With G0W0@r2SCAN, we obtain for potassium cuprate(III) (space group Cmcm) an offset of the lowest direct bandgap above the fundamental bandgap in one-shot GW before excitonic corrections of 0.41 eV.
With r2SCAN+rVV10, we obtain for BiNaNi7 (space group P4/nmm) (remark: the magnetic order is undecided) a site magnetic moment (max.) of 0.88 μB, a μ_0M_s of 0.40 T, an abs((N_↑ − N_↓)/(N_↑ + N_↓)) at EF of 61 % and a min(E_non-FM) − EFM of 0.0 meV per magnetic atom.
With r2SCAN meta-GGA, we obtain for a neutral O-site vacancy (V_{O}) in Ba3O8Sb2 (space group R-3m) a ΔM_tot per vacancy of 0.00 μB.
Calculations on O9Si4Tl2 (space group P6_3/m) with HSE06 hybrid DFT yield a computed bandgap of 4.35 eV.
With r2SCAN meta-GGA, we obtain for In2O4Si (space group Fd-3m) a net spin moment of 0.00 μB per atom.
Calculations on Li7BiS2 (space group P41212) with HSE06 with spin-orbit coupling yield a computed bandgap of 2.33 eV.
Calculations on CrNb5O6 (space group P4/mmm) with r2SCAN meta-GGA yield a mass density of 6.95 g cm⁻³, a formation energy ΔEcp relative to the most competing phases of 51 meV per atom, a cohesive energy (E_coh) of 6.53 eV atom⁻¹ and a Fermi-level density of states of 0.31 per eV per atom.
With r2SCAN meta-GGA, we obtain for LuPt (space group Pm-3m) an E_form of -1.33 eV atom⁻¹. In experiments on LuPt (Pnma), the formation enthalpy is -236.8 kJ/mol (298 K, high temperature calorimetry).
With r2SCAN meta-GGA, we obtain for the (112) facet of Ge3Zr2 (space group Pmmn) a workfunction of 4.23 eV.
Calculations on Cu16Ge8S32SnZn7 (space group P-4) with r2SCANh yield a net spin moment of 0.00 μB per atom.
With r2SCAN+rVV10, we obtain for the (031) facet of ordered Mg0.5Zn0.5PSe3 (space group P2_1) a surface formation energy of 0.33 J/m².
Calculations on ErNiZr (space group Pnma) with BEEF-vdW yield a V/N of 21.0 Å3/atom.
With r2SCAN meta-GGA, we obtain for N7PbY7 (space group P4/mmm) a net spin moment of 0.00 μB per atom.
With r2SCAN meta-GGA, we obtain for the (010) facet of Mg2Zn (space group Ibam) a surface formation energy of 0.92 J/m².
Calculations on Cs2GaTaSe4S (space group P21) with r2SCAN+rVV10 yield an E_form of -1.20 eV atom⁻¹.
Calculations on In7O12Sc (space group R-3) (gap: HSE06, wavelength: 589, thickness: 500) with r2SCAN with independent particles and HSE06's gap, at 589 nm yield a sub-direct-gap refractive index n(589 nm) of 2.07 and a birefringence at 589 nm (if below the direct band gap) of 0.049.